Calculated properties

Ca₂CdAs₂ (Cmc2₁) / r2SCAN / electronic permittivity 9.22